amorphous InGaZnO4 of low density (5.24 g/cm³), Zn atom (bonded to 5 O; 3.09 Å from the defect) at interstitial H (charge -1; as a hydroxyl; nearest metals Zn at 2.7 Å, In at 2.8 Å, Ga at 2.8 Å, In at 3.0 Å and Zn at 3.1 Å) / r²SCAN (remark: such values missed their lab check; a learned potential made the glass; metals trap two of the electrons, and in HSE06 such forms are almost never as stable as charge +1; includes a lasting rearrangement of the glass) / ⁶⁷Zn quadrupole coupling C_Q (eQV_zz/h): 22.2 MHz / quadrupole asymmetry parameter η: 0.27